Calculated properties

DFT (r2SCAN) run on AgMnSe2 (silver manganese selenide) [P-3m1, trigonal], (10-10) face, 6.5 Å thick finished: density of states within about 0.2 eV of the Fermi energy = 0.351 states/eV per atom, DOS spin polarization near E_F = 99.49 %, maximum atom-resolved spin moment = 4.130 μB
evGW0@r2SCAN run on caesium magnesium bromide (CsMgBr3) [P63/mmc, hexagonal] finished: calculated energy band gap = 6.8 eV
hybrid DFT (HSE06) run on Fe-Rh-Au compound Fe2RhAu [P4/mmm, tetragonal] (remark: doubtful: the cells may be in different spin or electronic states, so their differences needn't come from the stated change) finished: density of states within about 0.4 eV of the Fermi energy = 0.422 states/eV per atom, DOS spin polarization near E_F = -60.54 %, maximum atom-resolved spin moment = 3.493 μB
hybrid DFT (HSE06) run on Zr-Pt-Zn-Al compound Zr3Pt3ZnAl2, (010) film, ~12 Å thick ({10-10} of the parent hexagonal lattice) finished: electron work function = 4.0 eV
DFT (r2SCAN) run on La2Au4CuGa3 [P-4m2], Pd substituting for Au (site 3 of 3), 5% Pd finished: cell parameter a = 4.500 angstrom, c lattice constant = 10.14 angstrom, mean dopant-site bond length (CN = 5) = 2.501 angstrom, volume change per atom = -0.113 %
r2SCAN+D3(BJ)+SOC run on 2H-NbS2 [P63/mmc], Ir substituting for Nb, 1 in 8 (remark: doubtful: the cells may differ in a second way, such as a distortion that only some of them made, so their differences needn't come from the stated change) finished: density of states within about 0.4 eV of the Fermi energy = 0.364 states/eV per atom
DFT (r2SCAN) run on TaRh2 [I41/amd], (001) surface, 12.0 Å film finished: surface energy = 2.8 J m⁻²
r2SCAN-L run on Rh6BSn4 [P63/mmc] finished: density of states within about 0.4 eV of the Fermi energy = 0.284 states/eV per atom